Computed values

[PBEsol+DMFT] cubic perovskite MoBaO3 (#221), Ag_Mo defect, on 1 of 8 sublattice sites: largest screened d-shell local moment in the paramagnetic phase = 1.580 μB, max. d-shell μ_inst = 2.163 μB
[PBEsol+DMFT] Sn2Mn2Ba (#139): largest screened d-shell local moment in the paramagnetic phase = 3.566 μB, max. d-shell μ_inst = 3.693 μB
[PBEsol+DMFT] AlCrIn2O6 (#146): largest screened d-shell local moment in the paramagnetic phase = 2.927 μB, max. d-shell μ_inst = 3.058 μB
[PBEsol+DMFT] GaRhLi2 (#216): largest screened d-shell local moment in the paramagnetic phase = 0.000 μB, max. d-shell μ_inst = 1.087 μB
[PBEsol+DMFT] NbFePb2O6 (#225): largest screened d-shell local moment in the paramagnetic phase = 4.677 μB, max. d-shell μ_inst = 4.707 μB
[PBEsol+DMFT] Co4B6O13 (I-43m), Fe substituting for Co, 1 in 8 (remark: not the ground state): largest screened d-shell local moment in the paramagnetic phase = 3.841 μB, max. d-shell μ_inst = 3.861 μB
[PBEsol+DMFT] InRuBa2O6 (#225), Cd_In defect, on 1 of 4 sublattice sites (remark: not the ground state): largest screened d-shell local moment in the paramagnetic phase = 2.332 μB, max. d-shell μ_inst = 2.664 μB
[PBEsol+DMFT] Fe9Mn7 (#221): largest screened d-shell local moment in the paramagnetic phase = 1.968 μB, max. d-shell μ_inst = 2.685 μB
[PBEsol+DMFT] WTiSiC3 (P3m1), (11-20) surface, 6.3 Å film: largest screened d-shell local moment in the paramagnetic phase = 0.110 μB, max. d-shell μ_inst = 1.487 μB, QP mass enhancement = 1.049
[PBEsol+DMFT] Ni5Pt6P (#71): largest screened d-shell local moment in the paramagnetic phase = 0.484 μB, max. d-shell μ_inst = 1.057 μB, QP mass enhancement = 2.028
[PBEsol+DMFT] AlFeMn (#129): largest screened d-shell local moment in the paramagnetic phase = 1.011 μB, max. d-shell μ_inst = 2.034 μB, QP mass enhancement = 2.111
[PBEsol+DMFT] double perovskite CoCa2TeO6: largest screened d-shell local moment in the paramagnetic phase = 2.858 μB, max. d-shell μ_inst = 2.884 μB